Calculations on CdCu2Te4Ti [I-42m] (uniaxially strained by -0.5% along [110]) with PBE yield a volume per atom of 29.6 A^3/atom.
Calculations on a freestanding sheet of GeS2Se2Sn (uniaxially strained by +1% along a shortest lattice vector) with r2SCAN yield a calculated bandgap energy of 0.57 eV.
Calculations on SeSnTe3V [P3m1] with LDA yield a density of states within about 0.2 eV of the Fermi energy of 0.627 states/eV per atom, a spin polarization near EF of -6.91 % and a largest local spin magnetic moment μ_spin of 0.804 μ_B.
With r2SCAN, we obtain for AlInSb2 [P3m1] a calculated bandgap energy of 0.84 eV.
With PET-OMat-S (machine-learned potential), we obtain for AuCl4Li3 [I4/mmm] a volume per atom of 19.1 A^3/atom.
With PBE, we obtain for Cu3NbSSe3 [R3m] (+1% isotropic strain within the (11-20) plane) a calculated minimum direct band gap of 1.856 eV.
With PBE, we obtain for delafossite CuScO2 [R-3m] an electron effective mass of 0.73 m0.
With PBE, we obtain for Ge2SiSn [Cm] (-1% isotropic strain within the (001) plane) a calculated bandgap energy of 0.00 eV.